Simulation summary

When TaAs2 (tantalum diarsenide) in C2/m is calculated with DFT-PBE, the mean distance between the tantalum site and the 11 closest atoms is 2.873 Å.